Calculations on the hexagonal MoS$_{2}$ (0001)/tetragonal AuBr (001) interface with r²SCAN+rVV10 with HSE06 band edges yield a valence offset (film less substrate) of 0.13 eV and a conduction offset (film less substrate) of -0.93 eV.
With r²SCAN with HSE06 band edges, we obtain for crystalline TaWN$_{2}$/a-Al$_{2}$O$_{3}$, with 7 O/nm² at the interface (remark: a learned potential made the glass; doubtful) a hole barrier of 3.031 eV.
Calculations on P-6m2 ZrTe(10-10) on Fd-3m ZnRh2O4(100) with r²SCAN+rVV10 with HSE06 band edges (remark: this method failed a lab check: a barrier's change between two metals on one substrate) yield an electron barrier of 1.46 eV and a hole barrier of 1.47 eV.
Calculations on a film of Ca (001) on TiAl-terminated Ti$_{3}$AlC (001) (antiperovskite type) with r²SCAN+rVV10 yield a work of separation of 1.40 J/m², a work of adhesion (at most twice the metal's surface energy) of 1.10 J/m², a contact angle of 0 degrees and a spacing of 2.64 Å.
Calculations on Ni5Ga3 on F-terminated diamond(110) with r²SCAN with HSE06 band edges (remark: this method failed its lab check) yield an electron barrier of 0.70 eV and a hole barrier of 4.59 eV.
Calculations on β-Al1.5In0.25Ga0.25O3/β-Al0.5Ga1.5O3 on β-Al0.5Ga1.5O3(−201) with a dielectric-dependent hybrid + SOC yield an electron barrier from the first layer into the second of -0.672 eV, a computed first layer's gap of 6.337 eV and a computed second layer's gap of 5.554 eV.
With r²SCAN+rVV10, we obtain for Fm-3m NdTe(100) on F-43m GaSb(110) a shortest distance across of 2.84 Å and an interface dipole of -1.60 eV.
With r²SCAN with HSE06 band edges, we obtain for 4H-SiC (000$\bar{1}$) covered by ZrCo (remark: this method failed its lab check) an electron barrier of 1.34 eV and a hole barrier of 1.80 eV.
With r²SCAN+rVV10, we obtain for a film of In (101) on MgTiO$_{3}$ (0001) (ilmenite type) a spacing of 2.50 Å.
With r²SCAN+rVV10 with HSE06 band edges, we obtain for the monoclinic ZnAs$_{2}$ (100)/cubic LiBr (100) interface a valence offset (film less substrate) of 2.48 eV and a conduction offset (film less substrate) of -2.77 eV.
Calculations on a monoclinic Al$_{2}$O$_{3}$ (100)/cubic Rh (110) junction with r²SCAN+rVV10 (remark: this method missed its lab check) yield a static permittivity of the film along the normal of 8.12.
With r2SCAN, we obtain for Re2P on InAlAs2(001) an interface energy of 1.25 J/m².
With r²SCAN+rVV10, we obtain for a cubic Lu$_{2}$Ti$_{2}$O$_{7}$ (100)/cubic RuGe (100) junction a work of separation of 1.06 J/m², a shortest distance across of 1.88 Å and an interface dipole of 0.82 eV.
With r2SCAN, we obtain for SiGe (110) covered by Er an interface energy of -1.86 J/m².
With r²SCAN+rVV10, we obtain for C2/m Al2O3(100) on P-6m2 WC(10-10) (remark: this method missed its lab check) a static permittivity of the film's bulk crystal along the normal of 8.03 and an electronic permittivity of the film's bulk crystal along the normal of 3.01.
With r²SCAN+rVV10, we obtain for a monoclinic Ta$_{6}$S (001)/hexagonal WC (10$\bar{1}$1) junction a work of separation of 5.19 J/m², a shortest distance across of 2.21 Å and a contact potential of -0.48 eV.
Calculations on the tetragonal AlGaAs$_{2}$ (112) [zincblende (110)]/tetragonal CuInSe$_{2}$ (110) interface, fit 2 with r²SCAN+rVV10 with HSE06 band edges (remark: not checked against measurements) yield a valence offset (film less substrate) of -0.01 eV and a conduction offset (film less substrate) of 1.00 eV.
Calculations on crystalline Zr$_{3}$Tc/a-Al$_{2}$O$_{3}$, with 4.5 O/nm² at the interface with r2SCAN (remark: a learned potential made the glass; this method failed its lab check) yield an effective work function of 3.475 eV.
Calculations on the single-layer PtS$_{2}$/Pt (111) interface with r²SCAN+rVV10 yield a unrelaxed work of separation of 1.598 J/m², a spacing of 2.181 Å, a work function of the contact of 5.849 eV and a change of vacuum level on adding the sheet of -0.438 eV.
With r²SCAN+rVV10, we obtain for Pm-3m Ca3SnO(110) on P21/c As2Se3(010) a work of separation of 1.14 J/m², a shortest distance across of 2.66 Å and an interface dipole of -1.95 eV.
With HSE06 + SOC, we obtain for the In$_{0.5}$Al$_{0.5}$As$_{0.5625}$P$_{0.4375}$/InP interface, strained to InP (001) an electron barrier from the first layer into the second of -0.405 eV, a hole barrier from the first layer into the second of 0.068 eV, a computed first layer's gap of 1.721 eV and a computed second layer's gap of 1.384 eV.
Calculations on an orthorhombic NiB (010)/rhombohedral KPrO$_{2}$ (10$\bar{1}$4) junction with r²SCAN+rVV10 yield a shortest distance across of 1.94 Å and an interface dipole of 2.24 eV.
With HSE06 + SOC, we obtain for the Zn$_{0.0625}$Cd$_{0.3125}$Mg$_{0.625}$S/Zn$_{0.625}$Cd$_{0.375}$S$_{0.8125}$Se$_{0.1875}$ interface, strained to ZnSe (001) an electron barrier from the first layer into the second of -0.350 eV, a hole barrier from the first layer into the second of -0.648 eV, a computed first layer's gap of 3.470 eV and a computed second layer's gap of 2.472 eV.
Calculations on F-43m InSb(100) on Cmce Ta3I7(001) with r²SCAN+rVV10 yield a work of separation of 0.20 J/m², a shortest distance across of 3.00 Å and an interface dipole of -0.08 eV.